| Formula | Method | Remark | Result |
|---|---|---|---|
| Zr contact on Ga2AsP (110) | r2SCAN with HSE06 band edges | this method failed a lab check: a barrier's change between two contacts on one III–V crystal; this method failed a lab check: a barrier's change between two nitrides or other such compounds on Si or Ge | electron Schottky barrier 0.99 eV; hole Schottky barrier 0.82 eV |
| Hf contact on AlGaAs2 (110) | r2SCAN with HSE06 band edges | this method failed a lab check: a barrier's change between two contacts on one III–V crystal; this method failed a lab check: a barrier's change between two nitrides or other such compounds on Si or Ge | electron Schottky barrier 0.69 eV; hole Schottky barrier 1.05 eV |
| RuAl (110)/trigonal Si3N4 (10-10) Schottky contact | r2SCAN+rVV10 with HSE06 band edges | this method failed a lab check: a barrier's change between two metals on one substrate | electron Schottky barrier 4.01 eV; hole Schottky barrier 2.14 eV |
| amorphous Ta0.5Y0.5O1.45N0.36 on 4H-SiC | r2SCAN with hybrid band edges | a learned potential made the glass; this method failed a lab check: barrier for electrons | conduction band offset (CBO, barrier for electrons) 0.014 eV |